Task: estimate the r2SCAN+rVV10 result for a single Pt atom adsorbed on Cu(111) (remark: this method missed its lab check on barriers).
Answer: hopping barrier along the easiest diffusion direction 0.051 eV

Task: estimate the r2SCAN+rVV10 result for an individual cobalt atom adsorbed on the (0001) surface of ruthenium under an equibiaxial compressive strain of 3% (remark: not checked against measurements).
Answer: hopping barrier along the easiest diffusion direction 0.149 eV

Q: What does RPBE give for a single tungsten adatom on tungsten (110) with indium on a quarter of the top-layer lattice sites (remark: not checked against measurements; the adatom is metastable, as it's lower once it enters or rearranges the surface; the added element's arrangement is assumed)?
A: The hopping barrier along the easiest diffusion direction is 2.546 eV and the exchange-mechanism migration barrier of the adatom at the surface is 2.301 eV.

Task: estimate the r2SCAN+rVV10 result for a single Mo adatom on the Ta(110) surface whose outermost layer is one-quarter Zr (remark: not checked against measurements; the slab's magnetism may be an artefact; the added element's arrangement is assumed).
Answer: hopping barrier along the easiest diffusion direction 1.360 eV